Calculations on a vacant P site (Vac_P) in gallium aluminum phosphide GaAl2P3 [Cc] (crystallographic site 4a located at 0.37, 0.42, 0.13) with r²SCAN with HSE06 band edges (remark: further charges may be stable) yield a (1+/3+) charge transition level above the VBM of 0.38 eV, a (1+/3+) charge transition level below the CBM of 1.91 eV, a (0/1+) charge transition level above the VBM of 1.43 eV, a (0/1+) charge transition level below the CBM of 0.86 eV, a (1-/0) charge transition level above the VBM of 1.53 eV and a (1-/0) charge transition level below the CBM of 0.76 eV.